Within r2SCAN with HSE06 band edges, W on Ga's site in β-Ga2O3 (C2/m) (on the 4i site with 6 O neighbours at a mean 2.00 Å) (remark: spin-orbit coupling matters here, and is left out; less sure for a partly filled d or f shell; an unsure finite-size correction; the host's gap may be too narrow) is found to have a (3+/2+) triple donor level above the valence band of 1.87 eV and a (3+/2+) triple donor level below the conduction band of 2.33 eV. P on Si's site in β-Si3N4 (P63/m) was studied in HSE06 hybrid DFT (remark: the host's gap may be too narrow; this method missed its lab check), where its (+/-) transition level above the valence band equals 4.02 eV, its (+/-) transition level below the conduction band equals 1.75 eV, its (-/3-) transition level above the valence band equals 4.98 eV and its (-/3-) transition level below the conduction band equals 0.79 eV. The point defect Bi_Ta in B-Ta2O5 was studied in DD-RSH-CAM (remark: spin-orbit coupling matters here, and is left out), where its (+/0) donor level above the valence band equals 1.51 eV, its (+/0) donor level below the conduction band equals 4.15 eV, its (0/2-) transition level above the valence band equals 3.09 eV and its (0/2-) transition level below the conduction band equals 2.57 eV. Within DD-r2SCAN, the point defect As_In in zincblende InP (global-minimum configuration found for each charge state) is found to have a (2+/+) double donor level above the valence band of 0.59 eV, a rate of change with pressure of E_T − E_V for the (+2/+1) level of 13 meV/GPa and a pressure coefficient of the (+2/+1) transition level relative to the conduction band, as depth below the CBM of 75 meV/GPa. Pd on Ge's site in diamond-cubic Ge (Fd-3m) was studied in G0W0@r2SCAN + r2SCAN relaxation energies (remark: an unsure finite-size correction; spin-orbit coupling matters here, and is left out; less sure for a partly filled d or f shell; a charge may not be stable; not converged with the cell's size; not checked against measurements), where its (-/2-) double acceptor level above the valence band equals 0.82 eV. Within r2SCAN+rVV10+SOC, Cu_Pt point defect in suspended monolayer 1T-PtSe2 (remark: such values missed their lab check) is found to have a (+/0) donor level above the valence band of -0.27 eV, a (+/0) donor level below the conduction band of 1.67 eV, a vacuum-referenced (+1/0) charge transition level of -6.02 eV, a (0/-) acceptor level above the valence band of 0.75 eV, a (0/-) acceptor level below the conduction band of 0.65 eV and a vacuum-referenced (0/-1) charge transition level of -5.00 eV. Within DD-RSH-CAM, the point defect Ti_Si in 4H-SiC (2a site, CN = 4 (C), d_avg = 1.88 Å) (remark: less sure for a partly filled d or f shell; this method missed its lab check) is found to have a (0/-) acceptor level above the valence band of 3.02 eV and a (0/-) acceptor level below the conduction band of 0.31 eV. Experimentally, SiC (4H, P63mc) has a defect level below the conduction band of 0.16 eV (single crystal, for Ti, ionized acceptor, cubic site) and a defect level below the conduction band of 0.12 eV (for Ti, acceptor). A vacancy of O next to a vacancy of Zn in InGaZnO4 (P2/m) (with its cations ordered, in its lowest form at each charge) was studied in HSEsol (remark: not checked against measurements), where its (+/0) donor level above the valence band equals 0.47 eV, its rate of change with pressure of E_T − E_V for the (+1/0) level equals -7 meV/GPa and its pressure coefficient of the (+1/0) transition level relative to the conduction band, as depth below the CBM equals 29 meV/GPa.